r2SCAN gives orthorhombic O15P4SiY2 (space group P2_12_12, #18) a phonon frequency ω of the mode with the highest Raman intensity of 644 cm⁻¹, an integrated intensity of the strongest Raman line as a percentage of the total of 10, a scattering efficiency per unit path length and solid angle of the strongest Raman peak of 15 ×10⁻⁹ per cm per sr, a Raman scattering efficiency dS/dΩ summed over all modes of 150 ×10⁻⁹ per cm per sr and an average electronic dielectric constant of 2.51.
r2SCAN predicts that monoclinic CdS3Zn2 (space group Cc, #9) has a phonon frequency ω of the mode with the highest Raman intensity of 293 cm⁻¹, an integrated intensity of the strongest Raman line as a percentage of the total of 20, a scattering efficiency per unit path length and solid angle of the strongest Raman peak of 42 ×10⁻⁹ per cm per sr, a Raman scattering efficiency dS/dΩ summed over all modes of 210 ×10⁻⁹ per cm per sr and an average electronic dielectric constant of 5.48.
r2SCAN predicts that Ba2SrSc2O6 (space group I4/mmm) has a phonon frequency ω of the mode with the highest Raman intensity of 619 cm⁻¹, an integrated intensity of the strongest Raman line as a percentage of the total of 21, a scattering efficiency per unit path length and solid angle of the strongest Raman peak of 66 ×10⁻⁹ per cm per sr, a Raman scattering efficiency dS/dΩ summed over all modes of 320 ×10⁻⁹ per cm per sr and an average electronic dielectric constant of 3.95.
r2SCAN gives cubic GeHf3O8 (space group P-43m, #215) a phonon frequency ω of the mode with the highest Raman intensity of 287 cm⁻¹, an integrated intensity of the strongest Raman line as a percentage of the total of 41, a scattering efficiency per unit path length and solid angle of the strongest Raman peak of 200 ×10⁻⁹ per cm per sr, a Raman scattering efficiency dS/dΩ summed over all modes of 480 ×10⁻⁹ per cm per sr and an average electronic dielectric constant of 4.58.
r2SCAN+rVV10 and r2SCAN gives BaGa2GeSe6 (space group P1) a phonon frequency ω of the mode with the highest Raman intensity of 187 cm⁻¹, an integrated intensity of the strongest Raman line as a percentage of the total of 31, a scattering efficiency per unit path length and solid angle of the strongest Raman peak of 3600 ×10⁻⁹ per cm per sr, a Raman scattering efficiency dS/dΩ summed over all modes of 12000 ×10⁻⁹ per cm per sr and an average electronic dielectric constant of 6.61.
In experiments on ZnSe (F-43m), the electronic permittivity is 5.7. r2SCAN predicts that rhombohedral zinc selenide (ZnSe) (space group R3m, #160) has a phonon frequency ω of the mode with the highest Raman intensity of 202 cm⁻¹, an integrated intensity of the strongest Raman line as a percentage of the total of 26, a scattering efficiency per unit path length and solid angle of the strongest Raman peak of 6.2 ×10⁻⁹ per cm per sr, a Raman scattering efficiency dS/dΩ summed over all modes of 24 ×10⁻⁹ per cm per sr and an average electronic dielectric constant of 6.37.
r2SCAN predicts that monoclinic tribarium tungstate (Ba3WO6) (space group C2/m, #12) has a phonon frequency ω of the mode with the highest Raman intensity of 792 cm⁻¹, an integrated intensity of the strongest Raman line as a percentage of the total of 18, a scattering efficiency per unit path length and solid angle of the strongest Raman peak of 110 ×10⁻⁹ per cm per sr, a Raman scattering efficiency dS/dΩ summed over all modes of 630 ×10⁻⁹ per cm per sr and an average electronic dielectric constant of 4.20.
r2SCAN predicts that monoclinic Al3GaN4 (space group Pm, #6) has a phonon frequency ω of the mode with the highest Raman intensity of 592 cm⁻¹, an integrated intensity of the strongest Raman line as a percentage of the total of 14, a scattering efficiency per unit path length and solid angle of the strongest Raman peak of 19 ×10⁻⁹ per cm per sr, a Raman scattering efficiency dS/dΩ summed over all modes of 130 ×10⁻⁹ per cm per sr and an average electronic dielectric constant of 4.47.
r2SCAN gives monoclinic Al5CuSe8 (space group C2, #5) a phonon frequency ω of the mode with the highest Raman intensity of 138 cm⁻¹, an integrated intensity of the strongest Raman line as a percentage of the total of 24, a scattering efficiency per unit path length and solid angle of the strongest Raman peak of 730 ×10⁻⁹ per cm per sr, a Raman scattering efficiency dS/dΩ summed over all modes of 3000 ×10⁻⁹ per cm per sr and an average electronic dielectric constant of 5.91.
r2SCAN+rVV10 and r2SCAN gives monoclinic AsSSe (space group P2_1, #4) a phonon frequency ω of the mode with the highest Raman intensity of 240 cm⁻¹, an integrated intensity of the strongest Raman line as a percentage of the total of 22, a scattering efficiency per unit path length and solid angle of the strongest Raman peak of 8000 ×10⁻⁹ per cm per sr, a Raman scattering efficiency dS/dΩ summed over all modes of 36000 ×10⁻⁹ per cm per sr and an average electronic dielectric constant of 6.71.
r2SCAN predicts that La4SiO8 (space group Pnma) has a phonon frequency ω of the mode with the highest Raman intensity of 291 cm⁻¹, an integrated intensity of the strongest Raman line as a percentage of the total of 10, a scattering efficiency per unit path length and solid angle of the strongest Raman peak of 45 ×10⁻⁹ per cm per sr, a Raman scattering efficiency dS/dΩ summed over all modes of 460 ×10⁻⁹ per cm per sr and an average electronic dielectric constant of 3.91.
r2SCAN gives orthorhombic O2Rb2Sn (space group P2_12_12_1, #19) a phonon frequency ω of the mode with the highest Raman intensity of 566 cm⁻¹, an integrated intensity of the strongest Raman line as a percentage of the total of 24, a scattering efficiency per unit path length and solid angle of the strongest Raman peak of 72 ×10⁻⁹ per cm per sr, a Raman scattering efficiency dS/dΩ summed over all modes of 300 ×10⁻⁹ per cm per sr and an average electronic dielectric constant of 3.54.